DFT results

crystal & symmetry & method & result \\
\hline
rhombohedral K$_{5}$Ba$_{2}$Te$_{3}$ & R3m, #160 & r2SCAN+rVV10, for the best-conducting or the mean polarisation & threshold energy for interband transitions to give ε″ = 1 (most conductive or averaged polarisation) 2.77 eV; E$_{pl}$ of the lowest plasmon mode (best-conducting or average polarization) 1.40 eV \\
trigonal Ca$_{2}$LuSe$_{2}$S & P-3m1, #164 & r2SCAN, for the best-conducting or the mean polarisation & threshold energy for interband transitions to give ε″ = 1 (most conductive or averaged polarisation) 0.63 eV; E$_{pl}$ of the lowest plasmon mode (best-conducting or average polarization) 1.80 eV \\
rhombohedral Mg$_{14}$GeO$_{13}$ & R-3m, #166 & r2SCAN, for the best-conducting or the mean polarisation & threshold energy for interband transitions to give ε″ = 1 (most conductive or averaged polarisation) 1.79 eV; E$_{pl}$ of the lowest plasmon mode (best-conducting or average polarization) 1.67 eV \\
3R-NbS$_{2}$ & - & r2SCAN, for the best-conducting or the mean polarisation & threshold energy for interband transitions to give ε″ = 1 (most conductive or averaged polarisation) 0.70 eV; E$_{pl}$ of the lowest plasmon mode (best-conducting or average polarization) 1.04 eV \\
rhombohedral Ca$_{2}$Nd$_{2}$O$_{3}$N & R-3m, #166 & r2SCAN, for the best-conducting or the mean polarisation & threshold energy for interband transitions to give ε″ = 1 (most conductive or averaged polarisation) 1.60 eV; E$_{pl}$ of the lowest plasmon mode (best-conducting or average polarization) 2.26 eV \\
rhombohedral Ca$_{4}$DyO$_{5}$ & R-3m, #166 & r2SCAN, for the best-conducting or the mean polarisation & threshold energy for interband transitions to give ε″ = 1 (most conductive or averaged polarisation) 1.19 eV; E$_{pl}$ of the lowest plasmon mode (best-conducting or average polarization) 2.00 eV \\
rhombohedral Y$_{3}$N$_{2}$ & R-3m, #166 & r2SCAN+D4, for the best-conducting or the mean polarisation & threshold energy for interband transitions to give ε″ = 1 (most conductive or averaged polarisation) 0.37 eV \\
orthorhombic Ge$_{4}$MoReN$_{8}$ & Pmma, #51 & r2SCAN, for the best-conducting or the mean polarisation & threshold energy for interband transitions to give ε″ = 1 (most conductive or averaged polarisation) 0.56 eV; E$_{pl}$ of the lowest plasmon mode (best-conducting or average polarization) 0.95 eV \\
trigonal Ca$_{2}$YP$_{2}$ & P-3m1, #164 & r2SCAN, for the best-conducting or the mean polarisation & threshold energy for interband transitions to give ε″ = 1 (most conductive or averaged polarisation) 1.30 eV; E$_{pl}$ of the lowest plasmon mode (best-conducting or average polarization) 0.72 eV \\
monoclinic CaAg$_{6}$Mg$_{2}$Ge$_{4}$O$_{12}$ & C2/m, #12 & r2SCAN, for the best-conducting or the mean polarisation & threshold energy for interband transitions to give ε″ = 1 (most conductive or averaged polarisation) 3.57 eV; E$_{pl}$ of the lowest plasmon mode (best-conducting or average polarization) 2.09 eV \\
CaTaN2 & R-3m & r2SCAN, for the best-conducting or the mean polarisation & threshold energy for interband transitions to give ε″ = 1 (most conductive or averaged polarisation) 0.62 eV; E$_{pl}$ of the lowest plasmon mode (best-conducting or average polarization) 1.94 eV \\
CaNbN2 & R-3m & r2SCAN, for the best-conducting or the mean polarisation & threshold energy for interband transitions to give ε″ = 1 (most conductive or averaged polarisation) 0.52 eV \\